DFT results

- hexagonal InTe (space group P6<sub>3</sub>/mmc), free-standing 2D crystal, 1-layer slab: PBE+D3(BJ) electron affinity 3.80 eV
- rhombohedral ordered In<sub>0.8</sub>Ga<sub>0.2</sub>As (space group R3m), point defect V<sub>In</sub><sup>0</sup> (site 2 of 4), 30 atoms per supercell, pure elements as reference: MACE-MPA-0+D3(BJ) (machine-learned potential) formation energy 2.31 eV
- Ga3Al2As5 (space group Cm): MS2 computed max. energy gap near E<sub>F</sub> 0.960 eV, computed gap between the highest occupied and lowest unoccupied levels 0.960 eV; vs lab value: Al0.40Ga0.60As (alloy, F-43m): band gap 1.92 eV (film, 296 K, band-edge photoluminescence peak energy, composition by AES)
- monoclinic Hf<sub>3</sub>SSe<sub>3</sub>Te<sub>2</sub> (space group Cm), free-standing 2D crystal, 2 monolayers: PBE+D3(BJ) cleavage energy E<sub>cl</sub> 0.45 J/m^2
- wurtzite GaP (10-10) surface (space group P6<sub>3</sub>mc), thickness t = 10.0 Å: PBE0@PBE E<sub>vac</sub> − E<sub>VBM</sub> 6.00 eV; vs lab value: GaP (F-43m): ionisation energy 6.01 eV
- rhombohedral CoAlO<sub>3</sub> (10-11) surface (space group R-3), thickness t = 7.9 Å: SCAN E<sub>vac</sub> − E<sub>VBM</sub> 6.46 eV
- tetragonal FeS (space group P4/nmm), point defect Sb<sub>S</sub>, x_Sb = 25%: r2SCAN D(E) averaged from about 0.4 eV below to about 0.4 eV above E<sub>F</sub> 0.786 states/eV per atom
- CaBe2CS (space group P3m1), (11-20) surface, 6.9 Å film: PBEsol computed direct band gap 2.047 eV
- PbFCl-type ZrOS, point defect V<sub>O</sub><sup>0</sup>, 24-atom host supercell: PBE computed max. energy gap near E<sub>F</sub> 1.084 eV, computed gap between the highest occupied and lowest unoccupied levels 1.084 eV
- hexagonal Ag<sub>2</sub>O (11-20) surface (space group P-3m1), thickness t = 7.7 Å: r2SCAN surface energy γ 1.06 J/m^2
- Ga8Se7S (space group P3m1): PBE+D3(BJ) lattice parameter a 3.758 angstrom, c-axis length 31.70 angstrom
- trigonal Ga<sub>2</sub>BAs<sub>3</sub> (space group P3m1), point defect V<sub>B</sub><sup>0</sup>, 24 atoms per supercell, pure elements as reference: LDA (remark: doubtful: it includes the strain energy of another functional's geometry) formation energy 0.39 eV